crystal; space group; system; functional; remark; result
ordered Zn0.25Cd0.75Se; P-43m, no. 215; -; r²SCAN+D4; -; "computed max. energy gap near EF 1.166 eV; computed ε(lowest unoccupied) − ε(highest occupied) 1.166 eV"
Mg4YAg; Pmma, no. 51; zinc-for-magnesium substitution (next to 2 Ag, 8 Mg and 2 Y), substitution level 1/16; r²SCAN; -; DOS within ~0.4 eV of EF 0.447 states/eV per atom
LaCdGa2Al4; P4/mmm, no. 123; -; WC; doubtful: it includes the strain energy of another functional's geometry; ΔEf -0.22 eV per atom
FeAsSe; P21/c, no. 14; -; HSE; -; V/N 15.6 Å^3/atom
Hf2ZrS2Se4; C2/m, no. 12; -; rVV10; -; "hole effective mass mh* harmonically averaged over directions 0.510 m_0; Voigt–Reuss–Hill shear modulus 23.32 GPa; Young's modulus (Voigt–Reuss–Hill average) 57.62 GPa; Poisson's ratio (Hill) 0.235"
ε-FeSi-type nickel monosilicide; -; (001)-oriented surface, 8.9 Å slab; MACE-MPA-0 (machine-learned potential); -; E_surf 1.24 J/m²
Zr3Pt2PdAlIn2; Amm2, no. 38; -; DFT-LDA; -; computed energy gap 0.00 eV
BaPtGa3; I4mm, no. 107; (100)-oriented surface, 13.4 Å slab; r²SCAN; -; "average nearest-neighbor distance ⟨dNN⟩ 2.719 Å; film thickness (nucleus to nucleus) 11.62 Å; shortest interatomic distance d_min 2.521 Å"